Computed values

Task: estimate the r2SCAN result for La8Ir3PtAu4 (R-3m).
Answer: absorption of a small sphere in water (400 to 700 nm) 20 μm²/μm³ and absorption of a small sphere in water (700 to 1350 nm) 4.7 μm²/μm³

Task: estimate the r2SCAN result for tetragonal CuPd2Pt5 (I4/mmm).
Answer: absorption of a small sphere in water (400 to 700 nm) 13 μm²/μm³ and absorption of a small sphere in water (700 to 1350 nm) 2.2 μm²/μm³